{"formula": "α-cristobalite SiO₂(101) with 4.9 Q3 silanols (single Si-OH) per nm²", "case": "reaction O-Ni(C5H5)* + H2 → O-NiH* + CpH (co-reactant's ligand exchange; following O-H* + NiCp2 → O-Ni(C5H5)* + CpH; the grafted Ni is bonded to one O of the surface), surface supercell of 1.63 nm²", "xc": "r²SCAN+rVV10", "remark": "this method missed its lab check on barriers; a spin crossing wasn't calculated", "forward reaction barrier from the adsorbed state [eV]": 0.76, "TS energy vs. separated reactants [eV]": 0.68, "reverse reaction barrier relative to the adsorbed product state [eV]": 0.73, "effective energy barrier including the desorption step (largest climb from any state to any later state) [eV]": 1.72}
{"formula": "hydrogen-terminated Si(110) surface with one H atom bonded to each topmost Si", "case": "reaction Si-H* + InMe3 → Si-InMe2* + CH4 (ligand exchange on a hydrogen-ended surface), simulation cell of area 1.25 nm²", "xc": "HSE06-D3(BJ)//r²SCAN+rVV10 with a ωB97M-V cluster correction", "remark": "not checked against measurements", "barrier height ΔE‡ referenced to the adsorbed reactant state [eV]": 1.55, "energy of the transition state with respect to the infinitely separated reactants [eV]": 1.03, "reverse barrier height measured from the adsorbed product state [eV]": 2.36, "overall Ea (max. rise from any state to a later state, incl. desorption) [eV]": 1.55}
{"formula": "clean adatom-covered Ge(111)-(2×2) surface", "case": "reaction Ga(CH3)3(g) → Ga(CH3)2* + CH3* (dissociative adsorption; Ga(CH3)2 goes to the Ge rest atom and CH3 to the Ge adatom) at an adatom and the nearest rest atom (bare Ge and bare Ge), surface supercell of 1.66 nm²", "xc": "RPBE//r²SCAN+rVV10", "remark": "r2SCAN+rVV10 missed its lab check on barriers", "forward reaction barrier from the adsorbed state [eV]": 0.45, "TS energy vs. separated reactants [eV]": 0.53, "reverse activation barrier Ea(rev) [eV]": 1.02, "overall reaction barrier, maximum energy rise from any state to a subsequent state [eV]": 0.53}